Calculated properties

With SCAN+rVV10, we obtain for the monoclinic TiWO3(100) surface [C2/m] (film 15.6 angstroms in thickness) a DOS near E_F (about ±0.2 eV) of 0.486 states/eV per atom.
With PBEsol, we obtain for the (110) surface of Hf4RuZn3 [P4/mmm] (4.6 Å film) a DOS near E_F (about ±0.2 eV) of 1.385 states/eV per atom.
With r2SCAN, we obtain for a (110)-oriented slab of CaMgYZn (~10 Å thick, outermost Ca replaced by Sc) (remark: doubtful) a DOS near E_F (about ±0.2 eV) of 1.021 states/eV per atom.
Calculations on tetragonal Hf2TiCrN4 [I-4m2] with r²SCAN+rVV10 yield a DOS near E_F (about ±0.2 eV) of 0.374 states/eV per atom, a DOS spin polarization near E_F of 21.39 % and a maximum atom-resolved spin moment of 2.789 Bohr magnetons.
Calculations on the monoclinic Sc2NiCu6(001) surface [C2/m] (film 11.2 angstroms in thickness) with PBEsol yield a DOS near E_F (about ±0.2 eV) of 0.598 states/eV per atom.
Calculations on the cubic Ti2RuRh(110) surface [Fm-3m] (film 6.5 angstroms in thickness) with vdW-DF3-opt1 (remark: doubtful) yield a DOS near E_F (about ±0.2 eV) of 0.744 states/eV per atom.
With PBEsol, we obtain for the (11-20) surface of Ti2Ni3Si4 [P-3m1] (3.8 Å film) a DOS near E_F (about ±0.2 eV) of 0.818 states/eV per atom.
Calculations on the tetragonal SrPdP(100) surface [I41md] (film 10.5 angstroms in thickness) with PBEsol yield a DOS near E_F (about ±0.2 eV) of 0.537 states/eV per atom.
With HSE06, we obtain for the hexagonal TiCoAl(10-10) surface [P63/mmc] (film 3.6 angstroms in thickness) a DOS near E_F (about ±0.2 eV) of 0.642 states/eV per atom.
Calculations on a 2D sheet of monoclinic ZrTe3 [P21/m] (number of layers: 3) with HISS yield a DOS near E_F (about ±0.2 eV) of 0.198 states/eV per atom.
With HSEsol, we obtain for the orthorhombic Au3In2Sb(010) surface [Cmcm] (film 11.1 angstroms in thickness) (remark: doubtful) a DOS near E_F (about ±0.2 eV) of 0.392 states/eV per atom.
Calculations on the tetragonal Y3Rh2Sn(101) surface [P4/mmm] (film 9.7 angstroms in thickness) with r2SCAN yield a DOS near E_F (about ±0.2 eV) of 0.557 states/eV per atom.
With LDA+SOC, we obtain for a (100)-oriented slab of TiPt8 (slab thickness of about 8 Å) a DOS near E_F (about ±0.2 eV) of 1.260 states/eV per atom.
With HSE06, we obtain for the tetragonal IrRhGe4(110) surface [I41/amd] (film 4.2 angstroms in thickness) a DOS near E_F (about ±0.2 eV) of 0.354 states/eV per atom.
Calculations on a (110) film of Ti3Co2Cu (about 8 Å thick, with Ru for the outermost Co) with HSE06 yield a DOS near E_F (about ±0.2 eV) of 0.385 states/eV per atom.
Calculations on a (10-10)-oriented slab of Zr6AlAs2 (around 13 Å in thickness, indices relative to the ordered structure's axes) with HISS yield a DOS near E_F (about ±0.2 eV) of 0.533 states/eV per atom.
With MS1, we obtain for the cubic CePtBi(110) surface [F-43m] (film 9.6 angstroms in thickness) a DOS near E_F (about ±0.2 eV) of 1.149 states/eV per atom, a DOS spin polarization near E_F of 92.77 % and a maximum atom-resolved spin moment of 0.917 Bohr magnetons.
Calculations on the tetragonal YZrN2(110) surface [P4/mmm] (film 9.4 angstroms in thickness) with TM yield a DOS near E_F (about ±0.2 eV) of 0.187 states/eV per atom.
Calculations on the orthorhombic Ba6Mg5Ag(010) surface [Cmmm] (film 9.0 angstroms in thickness) with N12 (remark: doubtful) yield a DOS near E_F (about ±0.2 eV) of 1.212 states/eV per atom.
Calculations on the monoclinic Sr3Cu2Sn4(001) surface [C2/m] (film 9.1 angstroms in thickness) with PBEsol yield a DOS near E_F (about ±0.2 eV) of 0.377 states/eV per atom.
Calculations on a (001) film of Hf2PtAu (about 13 Å thick (on the ordered crystal's own axes)) with PBEsol yield a DOS near E_F (about ±0.2 eV) of 0.699 states/eV per atom.
With MS1, we obtain for tetragonal Ta4Rh [I4/m] a DOS near E_F (about ±0.2 eV) of 0.645 states/eV per atom.
With rev-vdW-DF2, we obtain for a 2D sheet of hexagonal Ni2AsSe2 [P63/mmc] (number of layers: 2) a DOS near E_F (about ±0.2 eV) of 0.576 states/eV per atom.
With PBEsol, we obtain for the rhombohedral In3AlP4(11-20) surface [R-3m] (film 5.7 angstroms in thickness) a DOS near E_F (about ±0.2 eV) of 0.549 states/eV per atom.